Computed values

Task: estimate the HSE06 hybrid DFT result for a (010)-oriented surface of ZrCu2Na2S4 in C2/m, monoclinic (film 5.5 angstroms in thickness).
Answer: mean nearest-neighbor separation 2.409 angstrom, geometric slab thickness excluding atomic radii 6.034 angstrom and smallest interatomic separation 2.192 angstrom

Q: What does r2SCAN+D4 give for a neutral C interstitial in AgCu7 in Cmmm (32-atom cell, Cu-rich)?
A: The defect formation energy is 2.27 eV.

Q: What does DFT (PBEsol) give for BiSn4In10 in I4/m, tetragonal (remark: doubtful)?
A: The density of states N(E) averaged over approximately EF ± 0.4 eV is 0.461 states/eV per atom.

Task: estimate the DFT (PBEsol) result for NiY8 in P-62m, hexagonal.
Answer: lattice parameter a 9.001 angstrom and cell length c 3.605 angstrom

Task: estimate the r2SCAN meta-GGA result for In4Ag2Sc in P4/mmm, tetragonal.
Answer: lattice parameter a 4.670 angstrom and cell length c 7.081 angstrom

Q: What does SevenNet-l3i5 (machine-learned potential) give for a Mn_{Ni} center (next to 3 Cr and 9 Ni) in Ni5Cr in P-62m, hexagonal (1 in every 30 substituted)?
A: The ΔE_sub is 0.20 eV.

Task: estimate the r2SCAN meta-GGA result for the (11-20) surface of CaMg2S3 in P-3m1 (9.4 Å film).
Answer: valence band maximum below the vacuum level 4.88 eV

Q: What does DFT (PBEsol) give for a (110)-oriented surface of Ag4YLa5 in P4/mmm, tetragonal (film 7.9 angstroms in thickness)?
A: The surface formation energy is 0.89 J/m².

Task: estimate the r2SCAN meta-GGA result for Cu2Ni2Ru in R-3m, rhombohedral.
Answer: density of states N(E) averaged over approximately EF ± 0.2 eV 0.791 states/eV per atom

Q: What does HSE06 hybrid DFT give for a (110)-oriented surface of CeSiO4 in I4_1/amd, tetragonal (film 4.9 angstroms in thickness)?
A: The surface formation energy is 0.96 J/m².

Task: estimate the r2SCAN+rVV10 result for a Co_{Ru} center in Ni7Ru in Fm-3m, cubic (1 in every 4 substituted).
Answer: ΔE_sub -0.52 eV

Q: What does MACE-MPA-0 (machine-learned potential) give for an In_{Zn} center (site 5 of 5) in Zn5Mg2S6Se in R3m, rhombohedral (1 in every 15 substituted)?
A: The ΔE_sub is 0.71 eV.

Task: estimate the r2SCAN meta-GGA result for the (100) surface of GaAl2BN4 in I-4 (8.5 Å film) (remark: doubtful: the gap is so narrow that the bands may be crossed or inverted).
Answer: computed energy gap 0.09 eV

Task: estimate the DFT (PBEsol) result for a V_{Ti} (q = 0) center (15-fold site) in Al3Ti4 in Cmmm, orthorhombic (28-atom host supercell, Al-rich regime).
Answer: defect formation energy 2.95 eV

Q: What does DFT-LDA give for a Ge_{As} center (5-fold site) in Ni3Ca2As4 in P4mm, tetragonal (1 in every 16 substituted)?
A: The density of states N(E) averaged over approximately EF ± 0.4 eV is 0.550 states/eV per atom.

Task: estimate the HISS+SOC result for the (11-20) surface of CdZn3S2Te2 in P3m1 (6.2 Å film).
Answer: computed lowest direct band-gap energy E_dir 2.899 eV

Task: estimate the DFT (PBEsol) result for a B_{i} (q = 0) center in Pd5Sr2P2 in P4/mmm, tetragonal (36-site supercell).
Answer: density of states N(E) averaged over approximately EF ± 0.4 eV 0.318 states/eV per atom

Task: estimate the vdW-DF2 result for Mn4BrClI10 in Imm2 (remark: doubtful: it includes the strain energy of another functional's geometry).
Answer: formation energy -0.66 eV per atom

Task: estimate the r2SCAN meta-GGA result for Ni12Co2TiZr in I4/mmm, tetragonal.
Answer: formation energy -0.16 eV per atom

Q: What does DFT (PBEsol) give for a (311)-oriented surface of Cu3Ge in Pm-3m, cubic (film 4.4 angstroms in thickness)?
A: The computed energy gap is 0.00 eV.

Task: estimate the HSE06 hybrid DFT result for a (0001)-oriented surface of ZrAg2Cl6 in R-3, rhombohedral (film 5.8 angstroms in thickness).
Answer: surface formation energy 0.00 J/m²

Q: What does rev-vdW-DF2 give for a neutral Si vacancy (site 3 of 5) in Ge4Si7C in R3 (24-atom cell, from the pure elements) (remark: doubtful: it includes the strain energy of another functional's geometry)?
A: The defect formation energy is 1.38 eV.

Q: What does MACE-MPA-0+D3(BJ) (machine-learned potential) give for Si substituting for As (site 3 of 5) in In3Al3PAs5 in Pm (1 in 10)?
A: The ΔE_sub is 1.28 eV.

Task: estimate the HISS result for Cu2NaKTe2 in P-3m1, trigonal.
Answer: me* 0.18 m0